Calculated properties

[GGA-PBEsol] Bi6WO12 [R-3, no. 148], +3% shear, axes [1-100] and [11-20]: energy relative to the unstrained cell = 1.308 meV/atom, shear stress = 0.917 GPa
[MACE-MPA-0 (machine-learned potential)] SiGe [P-4m2], +3% uniaxial strain along [100]: energy relative to the unstrained cell = 6.870 meV/atom, uniaxial stress, positive in tension = 3.317 GPa